First-principles data

Task: estimate the HSE06 hybrid DFT result for tetragonal GaRhSr (1 0 1) [P4/nmm] (11.2 Å film).
Answer: computed band gap 0.00 eV

Task: estimate the HSE06+D3 result for monoclinic TlLiCl₄ [C2/m].
Answer: computed band gap 3.43 eV

Q: What does HSE06 hybrid DFT give for the (0001) surface of Ti6Bi2N [P-3m1] (14.4 Å film)?
A: The computed band gap is 0.00 eV.

Q: What does HSE06 hybrid DFT give for orthorhombic La₃PSe₂ [Immm]?
A: The computed band gap is 0.00 eV.